Within r2SCAN, cubic Li$_{7}$MgCu$_{4}$Si$_{4}$ (space group P$\bar{4}$3m) is found to have a shear modulus of 55 GPa and a Young's modulus of 132 GPa. Within r2SCAN, MgZrIrGa (space group P-3) is found to have a density of 8.32 g/cm³, an energy above competing phases of 39 meV/atom, a cohesive energy of 5.01 eV/atom and a states at Fermi level of 0.29 per eV per atom. Within PBEsol, the (210) surface of orthorhombic HoScHg (space group Pnma) is found to have a surface energy of 1.28 J/m2. The (001) surface of K5Sr2O2 (space group P4/mmm) (another cut) was studied in r2SCAN+rVV10, where its surface energy equals 0.16 J/m2. Within r2SCAN, rhombohedral Ni$_{3}$In$_{2}$SbO$_{8}$ (space group R$\bar{3}$m) is found to have a formation energy of -1.40 eV/atom. tetragonal MnIr$_{4}$Ga$_{6}$Ge$_{2}$ (space group I4$_{1}$22) was studied in r2SCAN, where its density equals 11.56 g/cm³, its energy above competing phases equals 125 meV/atom, its cohesive energy equals 4.68 eV/atom and its states at Fermi level equals 0.24 per eV per atom. Ti4B2N3 (space group P-3m1) was studied in r2SCAN, where its volume equals 9.2 Å³/atom. The (100) surface of orthorhombic MgMnB$_{24}$C$_{4}$ (space group Imm2) was studied in r2SCAN, where its ionization potential equals 4.54 eV. The (110) surface of tetragonal Ag$_{3}$In$_{8}$Ga (space group P422) was studied in PBEsol, where its work function equals 4.12 eV. Within r2SCAN, rhombohedral GaAl$_{4}$ (space group R$\bar{3}$m) is found to have a formation energy of 0.04 eV/atom. orthorhombic Lu$_{3}$NiC$_{4}$ (space group Immm) was studied in r2SCAN, where its magnetic moment equals 0.00 μB/atom. Within Boltzmann equation in r2SCAN, Zn2MnS3 (space group Imm2) (temperature: 300) is found to have a mean width of the phonons, as a share of their frequency, at 300 K by the Boltzmann equation in r2SCAN of 1.78 % and a share of the lattice thermal conductivity that is tunnelling between modes at 300 K by the Boltzmann equation in r2SCAN of 0.62 %. Within phonons alone in r2SCAN, at 300 K, hexagonal Sc$_{3}$InN$_{2}$ (space group P6$_{3}$/mmc) is found to have a mean free path of electrons at 300 K in r2SCAN, with any correction for spin-orbit coupling of 9.6 nm and a phonon-limited resistivity at 300 K in r2SCAN, with any correction for spin-orbit coupling of 17.75 μΩ cm. monoclinic SrY$_{2}$Te$_{4}$ (space group P2/m) was studied in AMSET without the carriers' screening of phonons (r2SCAN's bands fitted to HSE06's, with spin-orbit coupling), where its share of polar phonons in the pure crystal's scattering of holes at 600 K equals 98 %, its ratio of the best axis's peak power factor with holes at 600 K by AMSET to the worst axis's at that doping equals 2.5, its peak power factor with holes at 600 K by AMSET along the best axis equals 6.2 μW/(cm K²), its conductivity with 10¹⁹ holes per cm³ at 600 K by AMSET equals 24 S/cm and its mobility with 10¹⁹ holes per cm³ at 600 K by AMSET equals 15 cm²/(V s). monoclinic Ge$_{4}$Si$_{5}$O$_{18}$ (space group C2) was studied in r2SCAN, where its formation energy equals -2.45 eV/atom. trigonal Nb$_{3}$As$_{2}$Te$_{2}$ (space group P$\bar{3}$m1) was studied in isotropic Eliashberg theory in r2SCAN, where its superconducting temperature by isotropic Eliashberg theory in r2SCAN equals 4.7 K. Within HSE06+D3, rhombohedral Nb$_{2}$S$_{3}$ (space group R$\bar{3}$m) is found to have a theoretical band gap of 0.00 eV. Within r2SCAN, from the optical spectrum, Mg2ZnGa4 (space group I4/mmm) is found to have a plasma energy of the free electrons of 5.42 eV. The (101) surface of tetragonal FeAl (space group P4/mmm) was studied in r2SCAN, where its surface energy equals 1.65 J/m2. Within r2SCAN+rVV10, the (10$\bar{1}$) surface of triclinic Ag$_{2}$Mg$_{5}$Cd$_{3}$I$_{18}$ (space group P1) is found to have a surface energy of 0.20 J/m2. Within r2SCAN, rhombohedral ZnSc$_{8}$Hf$_{3}$Zr$_{4}$N$_{16}$ (space group R3m) is found to have a magnetic moment of 0.00 μB/atom. half-Heusler TiPdSn was studied in r2SCAN, where its bulk modulus equals 132 GPa. Within r2SCAN, KInW2O8 (space group P-3m1) (remark: without LO-TO splitting) is found to have a highest zone-center phonon of 1018 cm-1. rhombohedral HgTiO$_{3}$ (space group R3c) was studied in r2SCAN, where its density equals 8.53 g/cm³, its energy above competing phases equals 72 meV/atom and its cohesive energy equals 4.80 eV/atom.